Computed values

Task: estimate the r2SCAN+rVV10 result for Sb(CH3)(N3)2 (P-1).
Answer: electrons per atom (filled shells, Sb 5s) 1.7, band centre from the valence band top (filled shells, Sb 5s) -7.24 eV, electrons per atom (filled shells, Sb 5p) 2.0, band centre from the valence band top (filled shells, Sb 5p) -3.54 eV, electrons per atom (filled shells, C 2p) 3.6 and band centre from the valence band top (filled shells, C 2p) -4.27 eV